Computed values

Task: estimate the r2SCAN result for the (100) surface of rock-salt NbC [Fm-3m] (remark: on (100), O next to Nb, H to C).
Answer: r2SCAN energy of H₂O fragments coadsorbed on neighboring sites -0.35 eV

Task: estimate the r2SCAN result for interstitial He in MnGeN2 [Pna21].
Answer: binding energy of a single interstitial He atom -1.73 eV, relaxation volume of one He interstitial 4.0 Å^3 and change in total magnetic moment of the cell on adding one He atom 0.00 Bohr magnetons

Q: What does r2SCAN give for Ag₃SbS₄ [Pmn2₁]?
A: The crystal density is 4.91 g/cm3, the ΔE vs. competing phases is 11 meV per atom and the E_coh per atom is 3.04 eV/atom.

Task: estimate the r2SCAN result for TiCu₃Al [Cmcm].
Answer: calculated energy band gap 0.00 eV